Calculated properties

- Sn$_2$Pb$_2$GeSTe$_4$ (space group Imm2, No. 44), +1% biaxial strain in the (001) plane, other dimensions held: GGA-PBEsol calculated E$_{gap}$ 0.44 eV